{"compound": "reaction Ru(dmbd)(CO)2* → Ru(dmbd)(CO)* + CO* on Ru(10-15)", "system": "dmbd: 2,3-dimethylbutadiene", "method": "RPBE//rev-vdW-DF2", "remark": "a bond is so stretched that an adsorbate may be little more than its pieces; the barrier may be far too high, as the path may not begin at the reactant's lowest pose; the path may not begin at the reactant's pose", "activation energy from the adsorbed reactant [eV]": 0.45}